Calculated properties

* trigonal Au1 Cu3 Sn4 in P-3m1, no. 164, neutral antisite Cu on the Au sublattice (CuAu), calculated in a cell of 48 atoms: HSE06 density of states within about 0.4 eV of the Fermi level 0.289 states/eV per atom
* cubic Ba6 N1 Na16 in Im-3m, no. 229, neutral interstitial Ba (Ba_i), calculated in a cell of 46 atoms: r2SCAN-L density of states within about 0.4 eV of the Fermi level 0.799 states/eV per atom
* cubic Al1 Ir1 W6 in Pm-3, no. 200, Sn substitutional on Al (SnAl), substitution level 1/4: r²SCAN density of states within about 0.4 eV of the Fermi level 0.698 states/eV per atom
* monoclinic ordered Ge0.5Si6.5C in Cm, no. 8, neutral vacant Si site (VSi) (site 3 of 10), calculated in a cell of 32 atoms: r²SCAN density of states within about 0.4 eV of the Fermi level 0.126 states/eV per atom
* CaMg5Y4 in P4/mmm: LDA density of states within about 0.4 eV of the Fermi level 0.983 states/eV per atom
* orthorhombic B3 Hf2 in Cmcm, no. 63, Ga substitutional on B (GaB) (site 3 of 3), substitution level 1/30: r2SCAN+SOC density of states within about 0.4 eV of the Fermi level 0.260 states/eV per atom
* monoclinic Ca1 Nb1 O6 Sr2 in P2_1/c, no. 14, neutral vacant O site (VO) (site 2 of 3), calculated in a cell of 40 atoms: HSE06 density of states within about 0.4 eV of the Fermi level 0.554 states/eV per atom
* BaAu3Tl3 in Pmmn: HSE06 density of states within about 0.4 eV of the Fermi level 0.359 states/eV per atom
* Sr8Pd5Au in I-4: vdW-DF-cx density of states within about 0.4 eV of the Fermi level 0.436 states/eV per atom
* monoclinic Ge3 Mo2 Si3 W1 in Cm, no. 8, neutral vacant Mo site (VMo) (next to 6 Ge and 4 Si), calculated in a cell of 27 atoms: r2SCAN+D3(BJ)-ATM density of states within about 0.4 eV of the Fermi level 0.159 states/eV per atom
* cubic Fe1 Ga1 Rh1 Zr1 in F-43m, no. 216, neutral vacant Fe site (VFe), calculated in a cell of 32 atoms: GGA-PBEsol density of states within about 0.4 eV of the Fermi level 0.468 states/eV per atom
* AlB2-type YB2 in P6/mmm, no. 191, Cd substitutional on Y (CdY), substitution level 1/8: SG4 density of states within about 0.4 eV of the Fermi level 0.282 states/eV per atom
* tetra-auricupride (AuCu): LDA density of states within about 0.4 eV of the Fermi level 0.286 states/eV per atom
* trigonal Ga2 Ru1 Y6 in P31m, no. 157, neutral antisite Ru on the Ga sublattice (RuGa), calculated in a cell of 27 atoms: HSE06 (remark: doubtful: the average over energy may be far from the value at the Fermi level itself, and can even change the other way) density of states within about 0.4 eV of the Fermi level 0.729 states/eV per atom
* Y2Co5Ni5 in Pmmm: GGA-PBEsol density of states within about 0.4 eV of the Fermi level 1.256 states/eV per atom, spin polarisation near the Fermi level -52.14 %, largest spin moment on one atom 1.488 μB
* triclinic C7 Ta4 Zr3 in P-1, no. 2, neutral vacant C site (VC) (site 1 of 4), calculated in a cell of 42 atoms: r²SCAN density of states within about 0.4 eV of the Fermi level 0.228 states/eV per atom